Computed values

Sc2TeSe in #166, (10-10) surface plane, t_film = 11.4 Å by HISS (remark: doubtful: it includes the strain energy of another functional's geometry) => surface energy σ 0.82 J/m²
Co4Pd3 intermetallic in #71, (110) surface plane, t_film = 10.5 Å by DFT (r2SCAN) (remark: doubtful: it includes the strain energy of another functional's geometry) => surface energy σ 1.67 J/m²
CoPt6Ni5 intermetallic in #65, (010) surface plane, t_film = 11.4 Å by DFT (r2SCAN) => surface energy σ 2.27 J/m²
rubidium lithium iodide Rb3Li2I5 in #71, (010) surface plane, t_film = 12.2 Å by r²SCAN+D3(BJ)-ATM => surface energy σ 0.16 J/m²
scandium nickel germanide ScNi2Ge2 in #139, (100) surface plane, t_film = 5.8 Å by r²SCAN+rVV10 (remark: doubtful: it includes the strain energy of another functional's geometry) => surface energy σ 1.91 J/m²
MgLaNi2Ga2 intermetallic in #164, (11-20) surface plane, t_film = 8.4 Å by hybrid DFT (HSE06) (remark: doubtful: it includes the strain energy of another functional's geometry) => surface energy σ 1.29 J/m²
SrTiSn3 intermetallic in #194, (11-20) surface plane, t_film = 10.4 Å by HISS (remark: doubtful: it includes the strain energy of another functional's geometry) => surface energy σ 1.08 J/m²
cesium ruthenium oxide Cs4RuO4 in #87, (100) surface plane, t_film = 17.0 Å by DFT (r2SCAN) (remark: not the ground state) => surface energy σ 0.38 J/m²
Ta3Ag2 in I4/mmm, (110) surface, 4.7 Å film by DFT (r2SCAN) => surface energy σ 1.89 J/m²
Ba2SnBi2 in P4/mbm, (100) surface, 21.0 Å film by PET-OMAD-S (machine-learned potential) (remark: doubtful: the cells may differ in a second way, such as a distortion that only some of them made, so their differences needn't come from the stated change) => surface energy σ 0.32 J/m²
calcium tin fluoride CaSnF6 in #225, (001) surface plane, t_film = 12.7 Å by WC (remark: doubtful: it includes the strain energy of another functional's geometry) => surface energy σ 0.39 J/m²
CuZn3Ga in Cmcm, (100) surface, 4.3 Å film by hybrid DFT (HSE06) (remark: doubtful: it includes the strain energy of another functional's geometry) => surface energy σ 0.77 J/m²
palladium platinum arsenide PdPtAs4 in #14, (001) surface plane, t_film = 9.0 Å by PET-OMAD-S (machine-learned potential) => surface energy σ 0.97 J/m²
Sc3RhPd2Ga3 intermetallic in #189, (10-10) surface plane, t_film = 19.0 Å by DFT-PBEsol => surface energy σ 1.79 J/m²
TiPdZnAl intermetallic in #216, (110) surface plane, t_film = 10.9 Å by DFT-PBEsol => surface energy σ 1.50 J/m²
TiMoAl2 intermetallic in #44, (010) surface plane, t_film = 8.4 Å by r²SCAN+D3(BJ)-ATM => surface energy σ 2.21 J/m²
rubidium mercury bromide RbHgBr3 in #12, (001) surface plane, t_film = 20.4 Å by DFT (r2SCAN) => surface energy σ 0.09 J/m²
Mg4Pt5Cu intermetallic in #123, (110) surface plane, t_film = 8.3 Å by N12 (remark: doubtful: it includes the strain energy of another functional's geometry) => surface energy σ 1.64 J/m²
TaNO in #12, (001) surface plane, t_film = 19.2 Å by DFT (r2SCAN) => surface energy σ 1.23 J/m²
Sc3In2Se6 in C2/m, (010) surface, 11.5 Å film by r²SCAN+SOC (remark: doubtful: it includes the strain energy of another functional's geometry) => surface energy σ 0.72 J/m²
Nb7Ru in I4/mmm, (100) surface, 6.9 Å film by DFT (r2SCAN) => surface energy σ 2.47 J/m²
Y2Pt2In3 intermetallic in #12, (110) surface plane, t_film = 11.9 Å by hybrid DFT (HSE06) (remark: doubtful: it includes the strain energy of another functional's geometry) => surface energy σ 1.25 J/m²
FeCo3 intermetallic in #166, (11-20) surface plane, t_film = 3.7 Å by HISS (remark: doubtful: it includes the strain energy of another functional's geometry) => surface energy σ 2.00 J/m²
CaMgAgGa intermetallic in #216, (110) surface plane, t_film = 12.2 Å by PET-OMAD-S (machine-learned potential) => surface energy σ 0.66 J/m²
Pd5Ni intermetallic in #123, (101) surface plane, t_film = 7.9 Å by hybrid DFT (HSE06) (remark: doubtful: it includes the strain energy of another functional's geometry) => surface energy σ 1.40 J/m²
Ta4FeRh intermetallic in #124, (101) surface plane, t_film = 3.9 Å by SevenNet-0 (machine-learned potential) => surface energy σ 2.47 J/m²
CuTeSe in P213, (001) surface, 9.4 Å film by DFT (r2SCAN) => surface energy σ 0.17 J/m²
FeBi2 in I4/mcm, (101) surface, 4.4 Å film by HSE12 (remark: doubtful: it includes the strain energy of another functional's geometry) => surface energy σ 0.45 J/m²
IrRh2Co4 intermetallic in #12, (100) surface plane, t_film = 12.7 Å by DFT (LDA) (remark: doubtful: it includes the strain energy of another functional's geometry) => surface energy σ 3.17 J/m²
strontium indium aluminum telluride SrInAlTe4 in #125, (100) surface plane, t_film = 8.2 Å by PET-OMat-S (machine-learned potential) => surface energy σ 0.14 J/m²
fcc silver, (311) surface plane, t_film = 4.9 Å by PET-OMat-S (machine-learned potential) => surface energy σ 0.84 J/m² [lab value: Ag (Fm-3m): mean surface energy 1.14 J/m² (crystal-vapor)]
Ni3Sn in I4/mmm, (100) surface, 5.6 Å film by hybrid DFT (HSE06) (remark: doubtful: it includes the strain energy of another functional's geometry) => surface energy σ 1.81 J/m²